Computed values

Pm-3m SrMg(100) on Fm-3m CsF(100), fit 2 by r2SCAN+rVV10 with HSE06 band edges (remark: this method failed a lab check: a barrier's change between two metals on one substrate) => electron barrier 0.680 eV, hole barrier 6.67 eV